DFT results

- ScNi2In2 (P-3m1): r2SCAN meta-GGA density of states at the Fermi energy 0.34 per eV per atom
- CsK2Ga9 (I-4m2): HSE06 hybrid DFT calculated smallest direct gap 0.58 eV, calculated Eg^SOC 0.37 eV
- NaTlFe2Br8 (C2/m): HSE06 hybrid DFT calculated band gap 2.80 eV
- pyrite-type NiS2 (Pa-3): r2SCAN meta-GGA elastic stiffness C11 189 GPa, elastic stiffness C12 46.0 GPa, elastic stiffness C44 68.9 GPa